Simulation summary

When yttrium tantalum antimonide (YTaSb) (P4/nmm) (at the lattice parameters of YHfSb) is calculated with DFT-HSE06, the near-Fermi-level density of states (DOS, window half-width ≈ 0.2 eV) is 0.512 states/eV per atom. When Au2ZnSnSeTe3 (Cm) is calculated with vdW-DF2, the near-Fermi-level density of states (DOS, window half-width ≈ 0.2 eV) is 0.399 states/eV per atom. We ran DFT-HSE06 on ZrTiPd intermetallic (P4/nmm) (-0.8% (001) biaxial strain) and found that its near-Fermi-level density of states (DOS, window half-width ≈ 0.2 eV) is 0.630 states/eV per atom, its strain energy is 1.171 meV/atom and its direction-averaged in-plane stress σip (positive for tension) is -1.046 GPa. When MnFe2Ga intermetallic (Fm-3m) is calculated with PBEsol+SOC (remark: not the ground state), the near-Fermi-level density of states (DOS, window half-width ≈ 0.2 eV) is 0.428 states/eV per atom, the maximum site-projected spin moment is 2.339 μ_B and the maximum absolute m_orb over all atomic sites is 0.009 μ_B. We ran HSE03+SOC on Ti2WIn intermetallic (P4/mmm) and found that its near-Fermi-level density of states (DOS, window half-width ≈ 0.2 eV) is 0.489 states/eV per atom, its average Fermi velocity is 4.068 10⁵ m/s, its shear modulus (VRH average) is 72.40 GPa, its Young's modulus (Voigt–Reuss–Hill average) is 186.6 GPa, its elastic stiffness coefficient c11 is 253.6 GPa and its elastic stiffness coefficient c12 is 112.4 GPa. When SnWS2Se2 (Cm) is calculated with optB88-vdW, the near-Fermi-level density of states (DOS, window half-width ≈ 0.2 eV) is 0.338 states/eV per atom. We ran DFT-r2SCAN on yttrium cobalt boride (YCo3B2) (P6/mmm) (at p = 20 GPa) and found that its near-Fermi-level density of states (DOS, window half-width ≈ 0.2 eV) is 0.476 states/eV per atom. When NbW4Mo intermetallic (C2/m) (+3% axial strain along [010] at fixed cross-section) is calculated with DFT-PBEsol, the near-Fermi-level density of states (DOS, window half-width ≈ 0.2 eV) is 0.408 states/eV per atom, the strain energy is 19.56 meV/atom and the tension-positive uniaxial stress is 12.77 GPa.